Calculated properties

We ran HSE on Cu3Al2Te6 (R3) (remark: doubtful: it includes the strain energy of another functional's geometry) and found that its ΔE$_f$ is -0.3 eV per atom.

When K$_2$SnSeTe (P2$_1$/m, No. 11) is calculated with PET-OMAD-S (machine-learned potential), the ΔE$_f$ is -0.8 eV per atom.

When MgPb2Sn2Se5 (Imm2) is calculated with LAK (remark: doubtful: it includes the strain energy of another functional's geometry), the ΔE$_f$ is -0.6 eV per atom.

When AlGaTiO$_5$ (Cmc2$_1$, No. 36) is calculated with LAK (remark: doubtful: it includes the strain energy of another functional's geometry), the ΔE$_f$ is -3.0 eV per atom.

We ran GGA-PBEsol on Zn$_7$S$_3$Te$_4$ (Imm2, No. 44) and found that its ΔE$_f$ is -0.5 eV per atom.

When Co$_4$Ga$_3$Al (P4/mmm, No. 123) is calculated with HSE (remark: doubtful: it includes the strain energy of another functional's geometry), the ΔE$_f$ is -0.2 eV per atom.

When AlGa3N2PSb (Imm2) is calculated with HSE (remark: doubtful: it includes the strain energy of another functional's geometry), the ΔE$_f$ is -0.1 eV per atom.

When Zr2VC (P63/mmc) is calculated with HSE (remark: doubtful: it includes the strain energy of another functional's geometry), the ΔE$_f$ is -0.4 eV per atom.

When Ag2Cd2Ga2TeSe5 (P1) is calculated with r²SCAN, the ΔE$_f$ is -0.6 eV per atom.

When Zn$_2$Sn$_2$P$_3$As (C2, No. 5) is calculated with LDA (remark: doubtful: it includes the strain energy of another functional's geometry), the ΔE$_f$ is -0.2 eV per atom.

When MgRhCuSn (F-43m) is calculated with BEEF-vdW (remark: doubtful: it includes the strain energy of another functional's geometry), the ΔE$_f$ is -0.3 eV per atom.

When Si$_5$Ge$_3$Sn$_2$ (Cm, No. 8) is calculated with GGA-PBEsol, the ΔE$_f$ is 0.1 eV per atom.

When Zr$_5$C$_4$ (R$\bar{3}$m, No. 166) is calculated with PET-OMAD-S (machine-learned potential), the ΔE$_f$ is -0.9 eV per atom.

When Cs$_3$Bi$_2$Cl$_9$ (P321, No. 150) is calculated with PBEsol+D3 (remark: doubtful: it includes the strain energy of another functional's geometry), the ΔE$_f$ is -1.7 eV per atom.

We ran r²SCAN on NbSnS$_2$Se$_2$ (C2/m, No. 12) (remark: doubtful: it includes the strain energy of another functional's geometry) and found that its ΔE$_f$ is -0.7 eV per atom.

When Ag$_2$Sn (I4/mmm, No. 139) is calculated with vdW-DF-cx (remark: doubtful: it includes the strain energy of another functional's geometry), the ΔE$_f$ is 0.0 eV per atom.